Task: estimate the HSE06 hybrid DFT result for LaMn3Cr4O12 (space group Im-3).
Answer: theoretical bandgap energy 3.44 eV

Task: estimate the r2SCAN meta-GGA result for NaCuS (space group Cmcm).
Answer: theoretical bandgap energy 1.87 eV

Task: estimate the HSE06 hybrid DFT result for Li3Ta2S4Cl (space group R-3m).
Answer: theoretical bandgap energy 1.46 eV

Task: estimate the r2SCAN+U result for CuCoO(AsO4) (space group C2/c).
Answer: theoretical bandgap energy 1.03 eV

Task: estimate the r2SCAN+U result for Li2CrF6 (space group P2_1/c).
Answer: theoretical bandgap energy 1.14 eV

Q: What does PBE+U give for monoclinic CrF2?
A: The theoretical bandgap energy is 2.89 eV.

Q: What does HSE06 hybrid DFT give for NaLiZnO2 (space group P3m1)?
A: The theoretical bandgap energy is 3.45 eV.

Q: What does HSE06 hybrid DFT give for SnBiAsTe (space group R-3m)?
A: The theoretical bandgap energy is 0.00 eV.

Task: estimate the DD-RSH-CAM with spin-orbit coupling result for Pb2BrCl3 (space group Pmn2_1).
Answer: theoretical bandgap energy 4.51 eV

Q: What does DD-r2SCANH with spin-orbit coupling give for TlLu(CO3)2 (space group C2/c)?
A: The theoretical bandgap energy is 6.76 eV.

Q: What does r2SCAN+U give for FeRh2O6 (space group P4_2/mnm)?
A: The theoretical bandgap energy is 0.00 eV.

Q: What does DFT (PBE) give for SrIrSn3 (space group I4mm)?
A: The theoretical bandgap energy is 0.00 eV.

Q: What does HSE06 hybrid DFT give for AcAlCl6 (space group C2)?
A: The theoretical bandgap energy is 6.50 eV.

Q: What does HSE06 hybrid DFT give for MnCuAs (space group Pnma)?
A: The theoretical bandgap energy is 0.43 eV.

In experiments on AgNbO3 (perovskite), the band gap is 2.8 eV.
Task: estimate the GW (G₀W₀@r2SCAN) result for AgNbO3 (space group Pm-3m).
Answer: theoretical bandgap energy 2.72 eV

Q: What does DFT (PBE) give for TmCo2Ir2B4 (space group P4_2) (remark: 4f levels left out)?
A: The theoretical bandgap energy is 0.00 eV.